Computed values

WC predicts that Cs2AgInBrCl5 (#107) has an average electron effective mass of 0.23 m₀.